180° domain wall on (010) in polar orthorhombic (Pca21) HfO2, with the tetragonal pattern kept and the polar layers in register, strained across the polar axis by +3% along a and 0% along b
functional: GGA-PBEsol
remark: not checked against measurements; the functionals may have ended in unlike forms of the wall
wall energy: 298.7 mJ/m²